Calculated properties

LaFeO3 in Imma, sulfur-for-oxygen substitution (SO) (5-fold site), 16.7% S doping by PBEsol+DMFT => maximum long-time d-shell magnetic moment in the paramagnetic phase 4.657 μ_B, largest instantaneous d-electron local moment 4.688 μ_B
Hf2Zr2VN5 in R-3m, oxygen-for-nitrogen substitution (O_{N}) (next to 3 Hf and 3 Zr), 1-in-20 replacement by PBEsol+DMFT => maximum long-time d-shell magnetic moment in the paramagnetic phase 2.157 μ_B, largest instantaneous d-electron local moment 2.540 μ_B
CoNi2Zn in I4/mmm, neutral Co vacancy, 32-atom cell by PBEsol+DMFT => maximum long-time d-shell magnetic moment in the paramagnetic phase 1.336 μ_B, largest instantaneous d-electron local moment 1.715 μ_B
Y4Co2Ni6SiGe7 in I-42m by PBEsol+DMFT => maximum long-time d-shell magnetic moment in the paramagnetic phase 0.472 μ_B, largest instantaneous d-electron local moment 1.472 μ_B, mass enhancement m*/m 1.442
NiB in I41/amd, (1 1 0) facet, 6.2 Å slab by PBEsol+DMFT => maximum long-time d-shell magnetic moment in the paramagnetic phase 0.058 μ_B, largest instantaneous d-electron local moment 1.073 μ_B, mass enhancement m*/m 1.204
Co3Cu4 in R-3m by PBEsol+DMFT => maximum long-time d-shell magnetic moment in the paramagnetic phase 1.029 μ_B, largest instantaneous d-electron local moment 1.664 μ_B
Ti2BN in Cmcm, neutral boron on the nitrogen site (BN), supercell size: 32 atoms by PBEsol+DMFT => maximum long-time d-shell magnetic moment in the paramagnetic phase 0.110 μ_B, largest instantaneous d-electron local moment 1.567 μ_B
InGaZnO4 in R3m, Nb substituting for In, 1 in 4 by PBEsol+DMFT => maximum long-time d-shell magnetic moment in the paramagnetic phase 1.734 μ_B, largest instantaneous d-electron local moment 2.031 μ_B
MnFe2Si in Fm-3m by PBEsol+DMFT => maximum long-time d-shell magnetic moment in the paramagnetic phase 2.696 μ_B, largest instantaneous d-electron local moment 3.036 μ_B
Cr2S3Se in P3m1 by PBEsol+DMFT => maximum long-time d-shell magnetic moment in the paramagnetic phase 0.087 μ_B, largest instantaneous d-electron local moment 1.953 μ_B
Ti2CrCo in Fm-3m, (1 1 0) facet, 4.2 Å slab by PBEsol+DMFT => maximum long-time d-shell magnetic moment in the paramagnetic phase 2.509 μ_B, largest instantaneous d-electron local moment 3.044 μ_B
MnNi5P in P4/mmm, neutral vacant manganese site (VMn), supercell size: 28 atoms by PBEsol+DMFT => maximum long-time d-shell magnetic moment in the paramagnetic phase 3.672 μ_B, largest instantaneous d-electron local moment 3.811 μ_B
Cr4GeSe8 in F-43m, neutral selenium on the chromium site (SeCr), supercell size: 26 atoms by PBEsol+DMFT => maximum long-time d-shell magnetic moment in the paramagnetic phase 3.191 μ_B, largest instantaneous d-electron local moment 3.419 μ_B
Rb2Mn3Se4 in Ibam by PBEsol+DMFT (remark: not the ground state) => maximum long-time d-shell magnetic moment in the paramagnetic phase 4.795 μ_B, largest instantaneous d-electron local moment 4.816 μ_B
chalcopyrite-type CuPN2, molybdenum-for-phosphorus substitution (MoP), 10% Mo doping by PBEsol+DMFT => maximum long-time d-shell magnetic moment in the paramagnetic phase 0.889 μ_B, largest instantaneous d-electron local moment 1.794 μ_B
La2Ru3Fe in R-3m, neutral lanthanum on the iron site (LaFe), supercell size: 24 atoms by PBEsol+DMFT => maximum long-time d-shell magnetic moment in the paramagnetic phase 1.903 μ_B, largest instantaneous d-electron local moment 2.431 μ_B
B2 CoFe in Pm-3m by PBEsol+DMFT => maximum long-time d-shell magnetic moment in the paramagnetic phase 2.403 μ_B, largest instantaneous d-electron local moment 2.672 μ_B
Fe3Pt2Ni in C2/m, (1 0 0) facet, 6.4 Å slab by PBEsol+DMFT => maximum long-time d-shell magnetic moment in the paramagnetic phase 2.675 μ_B, largest instantaneous d-electron local moment 2.866 μ_B
Sc2RhZn in Fm-3m, (1 1 0) facet, 4.6 Å slab by PBEsol+DMFT => maximum long-time d-shell magnetic moment in the paramagnetic phase 0.024 μ_B, largest instantaneous d-electron local moment 1.169 μ_B, mass enhancement m*/m 1.007
MgSc2Mn in P4/mmm by PBEsol+DMFT => maximum long-time d-shell magnetic moment in the paramagnetic phase 1.164 μ_B, largest instantaneous d-electron local moment 2.208 μ_B, mass enhancement m*/m 1.773
Cu2NiGeS4 in Fmm2 by PBEsol+DMFT => maximum long-time d-shell magnetic moment in the paramagnetic phase 0.522 μ_B, largest instantaneous d-electron local moment 1.078 μ_B, mass enhancement m*/m 1.656
W3VS4Se4 in P3m1, neutral vacant tungsten site (Va_{W}) (next to 6 Se), supercell size: 36 atoms by PBEsol+DMFT => maximum long-time d-shell magnetic moment in the paramagnetic phase 0.523 μ_B, largest instantaneous d-electron local moment 1.841 μ_B
Y2CoS2Te2O14 in P-1, hafnium-for-yttrium substitution (HfY), 1-in-4 replacement by PBEsol+DMFT => maximum long-time d-shell magnetic moment in the paramagnetic phase 2.869 μ_B, largest instantaneous d-electron local moment 2.895 μ_B
chalcopyrite CuGaSe2, molybdenum-for-copper substitution (MoCu), 1-in-8 replacement by PBEsol+DMFT => maximum long-time d-shell magnetic moment in the paramagnetic phase 0.936 μ_B, largest instantaneous d-electron local moment 1.796 μ_B